First-principles data

At the PBEsol on rescaled r2SCAN geometries level, a suspended 0.48 nm diameter [110]-oriented nanowire of Ta2Si (I4/mcm) (periodic Ta6Si4 cell of 10 atoms, current parallel to the wire, at 300 K) (remark: not checked against measurements) shows a ballistic conductance at E − EF = -0.2 eV of 2.82 G₀, a ballistic conductance at E − EF = -0.1 eV of 2.45 G₀, a ballistic conductance at E − EF = +0.1 eV of 1.98 G₀ and a ballistic conductance at E − EF = +0.2 eV of 1.83 G₀. According to RPBE on rescaled r2SCAN geometries, a suspended 1.97 nm diameter [111]-oriented nanowire of Ta (Im-3m) (48-atom repeat unit, axial transport at 300 K) (remark: not checked against measurements; the k-mesh may miscount a channel) has a ballistic conductance at E − EF = -0.2 eV of 29.6 G₀, a ballistic conductance at E − EF = -0.1 eV of 27.1 G₀, a ballistic conductance at E − EF = +0.1 eV of 28.8 G₀ and a ballistic conductance at E − EF = +0.2 eV of 28.6 G₀. At the PBEsol + non-self-consistent spin-orbit coupling on rescaled r2SCAN geometries level, a suspended 0.43 nm diameter [001]-oriented nanowire of PdSi (Pnma) (periodic Pd3Si3 cell of 6 atoms, current parallel to the wire, at 300 K) (remark: not checked against measurements; partly reconstructed from the ideal cut; gapped, so only thermal carriers conduct and the value is very unsure) shows a G_ball of 0.0001 G₀, an area-normalized ballistic conductance of 0.000 ×10¹⁵ S/m², a ballistic conductance per area normalized to the bulk value of 0.0001 and a fraction of bulk conductivity at the same constant scattering time of 0.000. According to PBEsol on rescaled r2SCAN geometries, a suspended 0.76 nm diameter [100]-oriented nanowire of HfN (Fm-3m) (periodic Hf9N9 cell of 18 atoms, current parallel to the wire, at 300 K) (remark: not checked against measurements) has a G_ball of 6.44 G₀, an area-normalized ballistic conductance of 1.10 ×10¹⁵ S/m², a ballistic conductance per area normalized to the bulk value of 1.02 and a fraction of bulk conductivity at the same constant scattering time of 0.819. At the DFT-r2SCAN level, a suspended 1.08 nm diameter [100]-oriented nanowire of ScAl (Pm-3m) (periodic Al8Sc8 cell of 16 atoms, current parallel to the wire, at 300 K) (remark: not checked against measurements; magnetic here, unlike the bulk, perhaps spuriously; functionals differ widely on its moments; its moments gain little, and may vanish with more k-points) shows a G_ball of 6.62 G₀, an area-normalized ballistic conductance of 0.563 ×10¹⁵ S/m², a ballistic conductance per area normalized to the bulk value of 1.49, a fraction of bulk conductivity at the same constant scattering time of 1.52 and a max(Gup, G_down)/G_total in the ballistic limit of 50 %. According to RPBE on rescaled r2SCAN geometries, a suspended 2 nm diameter [110]-oriented nanowire of MoSi2 (I4/mmm) (periodic Mo36Si70 cell of 106 atoms, current parallel to the wire, at 300 K) (remark: not checked against measurements; functionals differ widely on its moments; its moments gain little, and may vanish with more k-points; the k-mesh may miscount a channel) has a G_ball of 8.85 G₀, an area-normalized ballistic conductance of 0.215 ×10¹⁵ S/m², a ballistic conductance per area normalized to the bulk value of 1.86, a fraction of bulk conductivity at the same constant scattering time of 0.932 and a majority-spin ballistic conductance fraction G_maj/(G_maj + G_min) of 52 %. According to RPBE on rescaled r2SCAN geometries, a suspended 0.46 nm diameter [110]-oriented nanowire of Pt2Si (I4/mmm) (periodic Pt4Si2 cell of 6 atoms, current parallel to the wire, at 300 K) (remark: not checked against measurements; partly reconstructed from the ideal cut) has a G_ball of 2.02 G₀, an area-normalized ballistic conductance of 0.920 ×10¹⁵ S/m², a ballistic conductance per area normalized to the bulk value of 1.73 and a fraction of bulk conductivity at the same constant scattering time of 2.07. According to PBEsol + non-self-consistent spin-orbit coupling on rescaled r2SCAN geometries, a free-standing 0.45 nm diameter [2-1-10] nanowire of Re (P63/mmc) (3 atoms per repeat, 300 K, current along the wire) (remark: not checked against measurements; functionals differ widely on its moments) has a G_ball of 3.98 G₀, an area-normalized ballistic conductance of 1.94 ×10¹⁵ S/m², a ballistic conductance per area normalized to the bulk value of 2.00 and a fraction of bulk conductivity at the same constant scattering time of 1.57. According to RPBE on rescaled r2SCAN geometries, a suspended 0.58 nm diameter [001]-oriented nanowire of HfSi2 (Cmcm) (periodic Hf2Si4 cell of 6 atoms, current parallel to the wire, at 300 K) (remark: not checked against measurements; a lower magnetic state may have been missed) has a ballistic conductance at E − EF = -0.2 eV of 3.22 G₀, a ballistic conductance at E − EF = -0.1 eV of 4.92 G₀, a ballistic conductance at E − EF = +0.1 eV of 5.00 G₀ and a ballistic conductance at E − EF = +0.2 eV of 4.94 G₀.